Simulation summary

Calculations on C7H5Br2NO2 [P-1, triclinic] (-3% [001] uniaxial strain, lateral dimensions fixed) with rVV10 (remark: doubtful) yield an electron effective mass m* of 4.92 m₀.

With BLYP, we obtain for Ag2ZnF4 [I4/mmm, tetragonal] an electron effective mass m* of 0.41 m₀.

With r²SCAN, we obtain for table salt [R3m, rhombohedral] ((11-20) in-plane biaxial strain of -3%) an electron effective mass m* of 0.48 m₀.

With r²SCAN, we obtain for monoclinic silver(I) carbonate (-0.75% [100] uniaxial strain) an electron effective mass m* of 0.72 m₀.